First-principles data

crystal  symmetry  method  remark  formation enthalpy [eV atom⁻¹]
HfLu$_{2}$MgO$_{6}$  R3  mBEEF  -  -3.63
IrYH$_{6}$  R$\bar{3}$m  vdW-DF2  -  -0.41
Cu7P  Fm-3m  DFT-HSE06  doubtful: it includes the strain energy of another functional's geometry  0.02
Co$_{2}$AgTa  P4/mmm  DFT (LDA)  -  -0.03